Computed values

Crystal  Space group  Case  Theory  Result
Rh3Co5  Pmm2  -  DFT-r2SCAN  density of states within about 0.2 eV of the Fermi level 0.814 states/eV per atom; spin polarisation near the Fermi level -49.61 %; largest spin moment on one atom 2.032 μB
Pt<sub>2</sub>Se<sub>3</sub>  Cmcm  -  vdW-DF-cx  density of states within about 0.2 eV of the Fermi level 0.274 states/eV per atom
KCu<sub>4</sub>As<sub>3</sub>  P4/mmm  -  optPBE-vdW  density of states within about 0.2 eV of the Fermi level 0.520 states/eV per atom
Au<sub>4</sub>MnTe<sub>4</sub>  I-42m  -  r²SCAN+rVV10  density of states within about 0.2 eV of the Fermi level 0.414 states/eV per atom; spin polarisation near the Fermi level 21.71 %; largest spin moment on one atom 4.343 μB
TaRhNi<sub>4</sub>  F-43m  (111) plane strained biaxially by -2%  DFT-PBEsol  density of states within about 0.2 eV of the Fermi level 1.076 states/eV per atom; energy relative to the unstrained cell 14.62 meV/atom; mean in-plane stress, positive in tension -10.36 GPa
CuSn<sub>5</sub>Sb<sub>4</sub>  I4/mmm  -  DFT-r2SCAN  density of states within about 0.2 eV of the Fermi level 0.504 states/eV per atom
Pd<sub>8</sub>Li  I4/mmm  -  HSE03  density of states within about 0.2 eV of the Fermi level 0.965 states/eV per atom
Sc<sub>4</sub>PtNi<sub>2</sub>Al  R-3m  (0001) plane strained biaxially by -1%  SG4  density of states within about 0.2 eV of the Fermi level 0.688 states/eV per atom; energy relative to the unstrained cell 2.189 meV/atom; mean in-plane stress, positive in tension -2.044 GPa